DFT results

Compound & Space group & Case & Method & Remark & Result & measured \\
\hline
Zn$_2$Al$_2$O$_5$ & P6$_3$/mmc, #194 & - & SevenNet-l3i5 (machine-learned potential) & - & volume 10.6 Å³ per atom & - \\
Ba$_2$ZrPbO$_6$ & P4/mmm, #123 & - & PBE & - & density 7.046 g/cm³; mean distance to the nearest neighbour 2.301 Å; lattice constant a 4.294 Å; lattice constant c 8.551 Å; mean distance from the Pb site to its 6 nearest neighbours 2.163 Å & - \\
cinnabar-type cadmium telluride & P3$_1$21, #152 & (10$\bar{1}$0) biaxial strain, ε = +1.5% & PBE & - & lattice constant c 10.59 Å; density 6.148 g/cm³; mean distance to the nearest neighbour 2.895 Å; shortest distance from Te to its first shell of neighbours 2.894 Å; longest distance from Te to its first shell of neighbours 2.914 Å; strain normal to the (10-10) plane -1.473 % & unstrained CdTe (F-43m): density = 5.86 g/cm³ (300 K) \\
Zn6S2Se3Te & P3m1 & - & PBEsol & doubtful: the gap is so narrow that the bands may be inverted & hole mass (harmonic mean over directions) 0.268 m_e & - \\
InGaTe2 & I222 & -4.5% biaxial strain in the (001) plane, other dimensions held & PBE & without LO-TO splitting & highest zone-center phonon 205 cm⁻¹ & - \\
anti-Ruddlesden-Popper Sr$_4$Sb$_2$O & - & - & MACE-MPA-0+D3(BJ) (machine-learned potential) & - & lowest optical phonon at the zone centre (negative if imaginary) 64.75 cm⁻¹ & - \\
TaTiS2Se2 & P3m1 & - & AM05 & - & density of states within about 0.4 eV of the Fermi level 0.544 states/eV per atom & - \\
Sn$_2$GeSiO$_8$ & C2/m, #12 & - & HSE06@PBE & - & calculated band gap 2.89 eV & - \\